Computed values

Within r²SCAN, cesium nickel bromide(11-20) (P63/mmc) (7.4 Å film) is found to have a valence band maximum below the vacuum level of 5.9 eV. Within HSE06, lead hexafluorozirconate(110) (Cmme) (15.6 Å film) is found to have a valence band maximum below the vacuum level of 9.5 eV. Within HISS, CdHg2Zn2Se5(100) (I-4m2) (8.3 Å film) is found to have a valence band maximum below the vacuum level of 6.2 eV. The (010) surface of Y2Se3 (C2/c) (6.0 Å film) was studied in WC, where its valence band maximum below the vacuum level equals 5.2 eV.